Simulation summary

Formula, Space group, System, Functional, Result
HfZrTiN3, P3m1, -, PW91, DOS near EF (about ±0.4 eV) 0.338 states/eV per atom
L10 NiZn, P4/mmm, "(110) surface, 9.6 Å film", DFT (PBEsol), WF 4.56 eV